Crystal  Symmetry  Theory  Result
orthorhombic RbBa₂NpO₅  Immm  r²SCAN  electron density of states mass 24 m_e; effective density of conduction states at 300 K 3e+21 per cm³; distance to the next conduction band of its spin 0.00 eV; hole mass 43 m_e; hole density of states mass 12 m_e; effective density of valence states at 300 K 1e+21 per cm³
Ag2Sn3Te4  C2/m  r²SCAN+rVV10  electron density of states mass 0.12 m_e; effective density of conduction states at 300 K 1.1e+18 per cm³; distance to the next conduction band 0.80 eV; hole mass 0.18 m_e; hole density of states mass 0.33 m_e; effective density of valence states at 300 K 4.8e+18 per cm³
MgFeV(P2O7)2  P1  r²SCAN+U  electron density of states mass 24 m_e; effective density of conduction states at 300 K 3e+21 per cm³; distance to the next conduction band of its spin 0.02 eV; distance to the conduction bottom of the other spin 1.90 eV; hole mass 27 m_e; hole density of states mass 11 m_e
monoclinic CuZn(SeO₃)₂  P2₁/c  r²SCAN  electron density of states mass 4.7 m_e; effective density of conduction states at 300 K 2.5e+20 per cm³; distance to the next conduction band of its spin 0.04 eV; distance to the conduction bottom of the other spin 2.75 eV; hole mass 3.5 m_e; hole density of states mass 4.5 m_e
LaInIrO6  P-31c  r²SCAN  electron density of states mass 4.3 m_e; effective density of conduction states at 300 K 2.2e+20 per cm³; distance to the next conduction band of its spin 0.00 eV; hole mass 2.8 m_e; hole density of states mass 3.9 m_e; effective density of valence states at 300 K 1.9e+20 per cm³
monoclinic KFeB₄O₆F₃  P2₁/c  r²SCAN+U  electron density of states mass 19 m_e; effective density of conduction states at 300 K 2.1e+21 per cm³; distance to the next conduction band of its spin 0.00 eV; hole density of states mass 20 m_e; effective density of valence states at 300 K 2.2e+21 per cm³; distance to the next valence band of its spin 0.00 eV
orthorhombic Cs₅TaO₄Cl₂  Amm2  r²SCAN+rVV10  electron density of states mass 0.47 m_e; effective density of conduction states at 300 K 8e+18 per cm³; distance to the next conduction band 0.86 eV; hole mass 8.3 m_e; hole density of states mass 14 m_e; effective density of valence states at 300 K 1.3e+21 per cm³
Ga4As3P  P-43m  r²SCAN  electron density of states mass 0.075 m_e; effective density of conduction states at 300 K 5.2e+17 per cm³; distance to the next conduction band 0.29 eV; hole mass 0.38 m_e; hole density of states mass 1.3 m_e; effective density of valence states at 300 K 3.6e+19 per cm³
TlAg2AlF6  R-3  r²SCAN  electron density of states mass 0.72 m_e; effective density of conduction states at 300 K 1.5e+19 per cm³; distance to the next conduction band 2.18 eV; hole mass 5.7 m_e; hole density of states mass 7.4 m_e; effective density of valence states at 300 K 5.1e+20 per cm³
Mg2NbN3  C2/m  r²SCAN  electron density of states mass 0.52 m_e; effective density of conduction states at 300 K 9.4e+18 per cm³; distance to the next conduction band 1.06 eV; hole mass 0.79 m_e; hole density of states mass 1.3 m_e; effective density of valence states at 300 K 3.9e+19 per cm³
orthorhombic iron(III) metaphosphate  P2₁2₁2₁  r²SCAN+U  electron density of states mass 32 m_e; effective density of conduction states at 300 K 4.6e+21 per cm³; distance to the next conduction band of its spin 0.00 eV; hole mass 17 m_e; hole density of states mass 13 m_e; effective density of valence states at 300 K 1.1e+21 per cm³
Ce6ZnSi2S14  P3  r²SCAN  electron density of states mass 5.3 m_e; effective density of conduction states at 300 K 3.1e+20 per cm³; distance to the next conduction band of its spin 0.00 eV; distance to the conduction bottom of the other spin 0.24 eV; hole density of states mass 26 m_e; effective density of valence states at 300 K 3.3e+21 per cm³
tetragonal LiFe(SeO₃)₂  I4̄2d  r²SCAN+U  electron density of states mass 18 m_e; effective density of conduction states at 300 K 1.8e+21 per cm³; distance to the next conduction band of its spin 0.00 eV; hole mass 16 m_e; hole density of states mass 14 m_e; effective density of valence states at 300 K 1.3e+21 per cm³
trigonal Ca₂VO₃  P3̄m1  r²SCAN+U  electron density of states mass 3.3 m_e; effective density of conduction states at 300 K 1.5e+20 per cm³; distance to the next conduction band of its spin 0.00 eV; hole mass 13 m_e; hole density of states mass 20 m_e; effective density of valence states at 300 K 2.2e+21 per cm³
triclinic BaGa₂(P₂O₇)₂  P1̄  r²SCAN  electron density of states mass 0.53 m_e; effective density of conduction states at 300 K 9.7e+18 per cm³; distance to the next conduction band 1.29 eV; hole mass 5.0 m_e; hole density of states mass 7.2 m_e; effective density of valence states at 300 K 4.9e+20 per cm³
monoclinic Rb₂HfSi₂O₇  P2₁/m  r²SCAN  electron density of states mass 0.53 m_e; effective density of conduction states at 300 K 9.7e+18 per cm³; distance to the next conduction band 0.47 eV; hole mass 2.5 m_e; hole density of states mass 3.7 m_e; effective density of valence states at 300 K 1.8e+20 per cm³